Computed values

We ran r2SCAN meta-GGA on Ni6CuAgAl4 [I4/mmm] and found that its bulk modulus B0 is 171 GPa.
We ran PET-OMAD-S (machine-learned potential) on AgSnBi [I4mm] and found that its bulk modulus B0 is 61 GPa.
When BaSr3N2FBr [P2/m] is calculated with SevenNet-0+D3(BJ) (machine-learned potential), the bulk modulus B0 is 49 GPa.
When LaRhAsO [P4/nmm] is calculated with MACE-MPA-0 (machine-learned potential), the bulk modulus B0 is 97 GPa.